DFT results

amorphous In-Zn oxide (In:Zn = 1:2), Zn atom (bonded to 4 O; 3.97 Å from the defect) at an O vacancy holding one H (charge +1; as H on metal; the missing O was bonded to 4 Zn; nearest metals Zn at 1.8 Å, Zn at 1.8 Å, Zn at 2.0 Å, Zn at 2.4 Å and Zn at 3.1 Å) by HSE06 on r²SCAN geometries (remark: such values missed their lab check; a learned potential made the glass) -> ⁶⁷Zn NQCC (C_Q) 16.6 MHz
amorphous gallium-zinc oxide (1:5 Ga:Zn), Zn atom (bonded to 4 O; 2.95 Å from the defect) at interstitial H (charge -1; as H on metal; nearest metals Zn at 1.6 Å, Zn at 1.7 Å, Zn at 2.5 Å, Zn at 3.0 Å and Ga at 3.0 Å) by r²SCAN (remark: such values missed their lab check; a learned potential made the glass; usually not the lowest form at this charge; includes a lasting rearrangement of the glass) -> ⁶⁷Zn NQCC (C_Q) -29.9 MHz, EFG tensor asymmetry 0.23
amorphous gallium-zinc oxide (2:1 Ga:Zn), Zn atom (bonded to 4 O; 3.92 Å from the defect) at interstitial H (charge -1; as a hydroxyl; nearest metals Zn at 2.3 Å, Ga at 2.5 Å, Ga at 3.1 Å, Zn at 3.4 Å and Ga at 3.4 Å) by HSE06 on r²SCAN geometries (remark: such values missed their lab check; a learned potential made the glass; metals trap two of the electrons) -> ⁶⁷Zn NQCC (C_Q) 12.0 MHz
amorphous In-Ga-Zn oxide (In:Ga:Zn = 1:3:6), Zn atom (bonded to 4 O at 1.89 to 2.12 Å), defect-free, quenched sample 7 by r²SCAN (remark: such values missed their lab check; a learned potential made the glass) -> ⁶⁷Zn NQCC (C_Q) -22.0 MHz, EFG tensor asymmetry 0.04
amorphous gallium-zinc oxide (1:1 Ga:Zn), Zn atom (bonded to 4 O at 1.92 to 2.07 Å) (the higher in coupling of 2 such), quenched sample no. 6, free of defects by r²SCAN (remark: such values missed their lab check; a learned potential made the glass) -> ⁶⁷Zn NQCC (C_Q) 23.0 MHz, EFG tensor asymmetry 0.36
amorphous indium-zinc oxide (1:5 In:Zn), Zn atom (bonded to 4 O; 3.86 Å from the defect) at an O vacancy (charge 0; the missing O was bonded to 1 In and 3 Zn; nearest metals Zn at 1.7 Å, Zn at 1.9 Å, Zn at 2.0 Å, In at 2.6 Å and Zn at 3.1 Å) by HSE06 on r²SCAN geometries (remark: such values missed their lab check; a learned potential made the glass; it may ionize in a larger cell) -> ⁶⁷Zn NQCC (C_Q) -38.1 MHz
amorphous gallium-zinc oxide (1:2 Ga:Zn), Zn atom (neighbours O at 1.91, 2.03 and 2.05 Å; H at 1.66 Å; nearest metal Zn at 2.55 Å; 1.66 Å from the defect) at an O vacancy holding two H (charge 0; as two H on metals; the missing O was bonded to 1 Ga and 3 Zn; nearest metals Ga at 1.7 Å, Zn at 2.2 Å, Zn at 2.4 Å, Zn at 2.5 Å and Zn at 3.3 Å) by LAK on r²SCAN geometries (remark: such values missed their lab check; a learned potential made the glass; includes a lasting rearrangement of the glass) -> ⁶⁷Zn NQCC (C_Q) -21.5 MHz, EFG tensor asymmetry 0.67
amorphous indium-zinc oxide (1:1 In:Zn), Zn atom (bonded to 6 O; 2.90 Å from the defect) at interstitial H (charge +1; as a hydroxyl; nearest metals Zn at 2.5 Å, Zn at 2.5 Å, Zn at 2.5 Å, In at 2.7 Å and In at 2.8 Å) by HSE06 on r²SCAN geometries (remark: such values missed their lab check; a learned potential made the glass; includes a lasting rearrangement of the glass; the sign means little, as η is near 1) -> ⁶⁷Zn NQCC (C_Q) -10.0 MHz
amorphous InGaZnO₄ cooled from the melt at 3 K/ps, Zn atom (bonded to 4 O at 1.96 to 2.03 Å), quenched sample no. 6, free of defects by r²SCAN (remark: such values missed their lab check; a learned potential made the glass) -> ⁶⁷Zn NQCC (C_Q) 8.1 MHz, EFG tensor asymmetry 0.51
amorphous indium gallium zinc oxide with an atomic ratio of In:Ga:Zn = 2:1:3, Zn atom (bonded to 4 O and 1 H; to 4 O without the defect; 1.75 Å from the defect) at interstitial H (charge -1; as H on metal; nearest metals Zn at 1.5 Å, Zn at 1.8 Å, Zn at 1.9 Å, Zn at 2.9 Å and Zn at 3.4 Å) by r²SCAN (remark: such values missed their lab check; a learned potential made the glass; usually not the lowest form at this charge; includes a lasting rearrangement of the glass) -> ⁶⁷Zn NQCC (C_Q) 21.0 MHz, EFG tensor asymmetry 0.41
amorphous In-Ga-Zn oxide (In:Ga:Zn = 1:3:2), Zn atom (bonded to 4 O at 1.87 to 2.01 Å), defect-free, quenched sample 8 by r²SCAN (remark: such values missed their lab check; a learned potential made the glass) -> ⁶⁷Zn NQCC (C_Q) -25.0 MHz, EFG tensor asymmetry 0.67
amorphous gallium-zinc oxide (5:1 Ga:Zn), Zn atom (bonded to 4 O at 1.93 to 2.03 Å), quenched sample no. 7, free of defects by r²SCAN (remark: such values missed their lab check; a learned potential made the glass) -> ⁶⁷Zn NQCC (C_Q) 12.8 MHz, EFG tensor asymmetry 0.20